Computed values

crystal  symmetry  system  functional  remark  result
clean AlN(0001)-(2×2) surface with Al adatoms  -  reaction NH2N(CH3)2(g) → NH2* + N(CH3)2* (dissociative adsorption; NH2 goes to the Al rest atom and N(CH3)2 to the Al adatom) at an adatom and the nearest rest atom (bare Al and bare Al), computational cell spanning 1.00 nm^2  r²SCAN+rVV10  -  surface-normal dipole of the simulation cell at the TS minus that of the surface before reaction (positive outwards) 0.55 e Å; change in the supercell's outward dipole moment upon forming the adsorbed products from the surface before the step -0.15 e Å
ordered Hf0.5Zr0.5O2  #7  zirconium-site yttrium, polar orthorhombic phase, Hf and Zr in alternate (001) planes, charge +1, spin 1, about C1 symmetry, nucleus: O with 2 Zr at 2.07 to 2.15 Å and 1 Hf at 2.16 Å, 2.58 Å from the atom with the most spin  hybrid DFT (HSE06)  a lower, rearranged state exists  isotropic part of the ¹⁷O hyperfine tensor -6.03 MHz; anisotropic part b of the ¹⁷O hyperfine interaction (A∥ = a_iso + 2b) -6.48 MHz; net spin within the atom's Voronoi cell 0.084 electrons; s-orbital spin population in the atom's PAW sphere 0.002 electrons; p contribution to the site's PAW-sphere spin magnetisation 0.076 electrons